freestanding Hf<sub>0.5</sub>Zr<sub>0.5</sub>O<sub>2</sub> membrane with (001) faces and 6 cation layers, derived from the polar oIII polymorph (Pca2_1), polar axis c, Hf and Zr in alternate planes, at -3% biaxial strain, bare, faces named by its polarization as cut / r²SCAN+rVV10 (remark: not checked against measurements; the film left that phase as it relaxed, and what it became depends on the search) / excess normal force per unit width per face along the 4.89 Å cell edge (positive in tension) 3.06 N/m / half the slab's total excess 2D stress perpendicular to the 4.89 Å lattice vector (tensile positive) 13.14 N/m / absolute excess shear stress per surface along the 4.89 Å lattice vector 6.04 N/m
gas-phase dissociative electron attachment e⁻ + GeEt2Cl2 → GeEt2Cl + Cl⁻ / r²SCAN-D4//ωB97X-D3(BJ) (remark: not checked against measurements) / E<sub>th</sub> (thermochemical, 0 K) 0.67 eV
amorphous Ga2O3, O atom (bonded to 4 Ga at 1.89 to 2.22 Å), defect-free, quenched sample 3 / r²SCAN with semicore states (remark: such values missed their lab check; a learned potential made the glass) / ¹⁷O quadrupole coupling C_Q (eQV_zz/h) -2.45 MHz
ceria (CeO2) [Fm-3m], C on Ce's site, with the pure elements as reservoirs / HSE (remark: a hybrid suits this metal reservoir poorly; not checked against measurements) / defect formation energy with E<sub>F</sub> halfway between the VBM and CBM 9.53 eV / most stable charge state with the Fermi level at midgap 0.00 e / formation energy at the VBM for charge state +4 4.51 eV / formation energy at the VBM for charge state 0 9.53 eV
the reaction SiHOC(CH3)(CHC(CH3)(O))* → acac* + SiH* on Si-terminated NiSi2(111), acac: acetylacetonate / r²SCAN+rVV10//rev-vdW-DF2 (remark: not checked against measurements) / energy change of the surface reaction, each species adsorbed on its own 0.80 eV
gaseous imidazole, N atom (bonded to H and 2 C), gas phase, single molecule / r²SCAN on r²SCAN+rVV10 geometries / ground-state Bader charge of N -1.36 e / final-state partial charge on N from Bader analysis, including the charge of the core hole -1.23 e
one K atom on free-standing pristine monolayer 1T-HfSe2 / r²SCAN+rVV10 (remark: this method missed its lab check; may not be converged) / penetration transition-state energy vs. free atom 3.68 eV / energy relative to bulk K at the transition state for passing through 4.60 eV
aqueous cleavage of the In-O bond of In(OH)2(H2O)-OGa(OH)2(H2O) (a cluster model of an oxide of In, Ga, Zn or Sn, such as IGZO or ITO) by HF2⁻, pathway with the entering group first bound to the metal, at 1 M etchant with 3 more explicit waters / ωB97M-V/C-PCM//B3LYP-D4 (remark: this method missed its lab check; the change with temperature is unreliable; the metal has fewer neighbors than in many solids, so may react far more easily than its film; the metal may hold too few waters; ωB97M-V's barriers on metals are below measured ones; forms with a further bridge, which can be much lower, were left out) / decadic logarithm of the Eyring–Polanyi rate per bond in s⁻¹ at 80 °C with etchant at 1 mol dm⁻³ 5.0